{"formula": "SrSnF6", "sg": "Fm-3m", "xc": "r2SCAN shifted to the HSE06 gap", "zero-frequency electronic refractive index": 1.33, "ε_∞": 1.78, "refractive index at a wavelength of 589 nm": 1.34, "Abbe number (ν_d)": 92, "direct absorption onset at α = 1 μm⁻¹ [eV]": 8.68, "computed onset energy in excess of the band gap E_g [eV]": 0.58}
{"formula": "NbGd3O7", "sg": "Pnma", "xc": "r2SCAN shifted to the HSE06 gap", "zero-frequency electronic refractive index": 2.09, "ε_∞": 4.35, "refractive index at a wavelength of 589 nm": 2.13, "birefringence in the long-wavelength limit": 0.056, "589 nm birefringence": 0.063, "Abbe number (ν_d)": 33}
{"formula": "C8H17NO2", "sg": "P21", "xc": "r2SCAN+rVV10 shifted to the HSE06 gap", "zero-frequency electronic refractive index": 1.59, "ε_∞": 2.51, "refractive index at a wavelength of 589 nm": 1.60, "birefringence in the long-wavelength limit": 0.041, "589 nm birefringence": 0.044, "Abbe number (ν_d)": 70}
{"formula": "CaMg2Ti2O7", "sg": "Imm2", "xc": "r2SCAN shifted to the HSE06 gap", "zero-frequency electronic refractive index": 2.02, "ε_∞": 4.10, "refractive index at a wavelength of 589 nm": 2.08, "birefringence in the long-wavelength limit": 0.058, "589 nm birefringence": 0.073, "Abbe number (ν_d)": 27}